DFT results

r2SCAN+rVV10 run on tetragonal lithium copper iodide (Li₂CuI₄) [P4̄2m, tetragonal] finished: conduction-band effective mass parallel to the ab plane = 2.8 m0, me*[001] = 1.6 m0
DFT-r2SCAN run on MoSi2-type Au₂Al [I4/mmm, tetragonal] finished: Au–Al nearest-neighbor distance = 2.73 Å
DFT-r2SCAN run on tetragonal barium beryllium hydride (BaBeH₄) [P4₂/nmc, tetragonal] finished: principal EFG component Vzz at the Ba site = -3.24 ×10²¹ V/m², EFG asymmetry parameter η at the Ba site = 0.00, unsigned quadrupole coupling constant (QCC) of Ba = 18.5 MHz, frequency of the uppermost Ba NQR line = 9.24 MHz, principal EFG component Vzz at the Be site = -0.025 ×10²¹ V/m², EFG asymmetry parameter η at the Be site = 0.00
DFT-r2SCAN run on tetragonal Hf-Ni-Ga compound HfNiGa₂ [I4mm, tetragonal] finished: mean atoms-in-molecules (AIM) basin volume for Hf = 14.1 Å3, mean atoms-in-molecules (AIM) basin volume for Ni = 14.5 Å3, mean atoms-in-molecules (AIM) basin volume for Ga = 15.6 Å3
DFT-r2SCAN run on orthorhombic LaRh₃BAs [Cmcm, orthorhombic] finished: Rh–B nearest-neighbor distance = 2.05 Å, Rh–As nearest-neighbor distance = 2.38 Å, La–Rh nearest-neighbor distance = 2.94 Å
DFT-r2SCAN run on trirutile zinc tantalate finished: average partial charge on zinc by Bader partitioning = 1.44 e, average partial charge on tantalum by Bader partitioning = 3.06 e, average partial charge on oxygen by Bader partitioning = -1.26 e
r2SCAN+U run on monoclinic NiCrO₄·H₂O [C2/c, monoclinic] finished: net magnetic moment μ = 0.00 μ_B/atom
DFT-r2SCAN run on Zr4Ta2Ga3C3 [C2/c] finished: Drude plasma energy ħΩ_p = 2.67 eV, root mean square (RMS) electron velocity on the Fermi surface = 3.82 ×10⁵ m/s, λ × ρ0 = 29.0 ×10⁻¹⁶ Ω m², ωp,min = 2.08 eV, ωp,max = 2.95 eV, resistivity–mean free path product along the best axis = 25.9 ×10⁻¹⁶ Ω m²
DFT-r2SCAN run on tetragonal PaNS [P4/nmm, tetragonal] finished: valence-band hole effective mass within the ab plane = 0.25 m0, effective mass of holes in the c direction = 0.40 m0
r2SCAN+U run on KFe(SO5)(SO4) [P21/m] finished: effective hole mass parallel to b = 3.2 m0
r2SCAN+rVV10 run on triclinic C₁₅H₁₁NO₂S [P1̄, triclinic] finished: effective electron mass at 8° to the [11̄0] direction = 4.6 m0, effective electron mass at 17° to the [110] direction = 9.3 m0
r2SCAN+rVV10 run on monoclinic barium phosphide (BaP₂) [Pc, monoclinic] finished: hole mass mh at 12 degrees from [101] = 0.77 m0, effective hole mass parallel to b = 1.0 m0, effective mass of holes in the [101̄] direction = 1.2 m0